Simulation summary

## c-In₂O₃, zinc–hafnium defect pair (Zn_In–Hf_In), charge +1, spin 1/2, on the In site with 6 O at a mean 2.19 Å and the In site with 6 O at a mean 2.19 Å, about C1 symmetry, nucleus: In with 6 O at 2.12 to 2.43 Å, 2.43 Å from the atom with the most spin
DD-PBE0 on HSE06 geometries results
remark: a lower, rearranged state exists; the isotropic part lacks core polarization
isotropic ¹¹⁵In hyperfine coupling a: -177 MHz
axial ¹¹⁵In hyperfine coupling b (A∥ = a + 2b): 1.90 MHz

## zinc-blende InP (F-43m), Si on P's site, charge 0, spin 1/2, about Cs symmetry, nucleus: In with 3 P at 2.54 to 2.56 Å and 1 Si at 2.65 Å, 2.65 Å from the atom with the most spin
HSE06 results
remark: sensitive to the k-mesh; rough, as it's sensitive to the k-mesh; the isotropic part lacks core polarization
isotropic ¹¹⁵In hyperfine coupling a: -31.7 MHz
axial ¹¹⁵In hyperfine coupling b (A∥ = a + 2b): 60.8 MHz

## InGaZnO₄ (P2/m), tungsten incorporated on the gallium sublattice (W_Ga), Ga and Zn ordered in rows, charge +2, spin 1/2, about Cs symmetry, nucleus: In with 6 O at 2.15 to 2.32 Å, 3.73 Å from the atom with the most spin
PBEsol on HSE06 geometries results
remark: sensitive to the k-mesh; the isotropic part lacks core polarization
isotropic ¹¹⁵In hyperfine coupling a: 43.2 MHz
axial ¹¹⁵In hyperfine coupling b (A∥ = a + 2b): 3.39 MHz